{"formula": "a-InGaZnO4 (low density, 4.75 g/cc)", "case": "In atom (bonded to 5 O; 3.33 Å from the defect) at interstitial H (charge -1; as a hydroxyl; nearest metals Zn at 2.4 Å, In at 2.5 Å, Zn at 2.5 Å, Zn at 2.9 Å and Ga at 3.1 Å)", "xc": "LAK on r²SCAN geometries", "remark": "such values missed their lab check, which had only other elements; a learned potential made the glass; metals trap two of the electrons, and in HSE06 such forms are almost never as stable as charge +1", "quadrupole coupling C_Q of ¹¹⁵In [MHz]": 212}